Calculated properties

Task: estimate the DFT-r2SCAN result for rhombohedral GeO6Sc2Sn (R3, No. 146) (remark: without LO-TO splitting).
Answer: ω_max(Γ) 644 cm⁻¹

Task: estimate the r2SCAN+rVV10 result for monoclinic BiGa3SeTe5 (Cm, No. 8).
Answer: density ρ 6.094 g/cc, mean nearest-neighbour (NN) spacing 2.630 Å, length of lattice vector a 21.76 Å, lattice constant b 4.122 Å, lattice parameter c 6.898 Å and interaxial angle β in the conventional cell 90.16 deg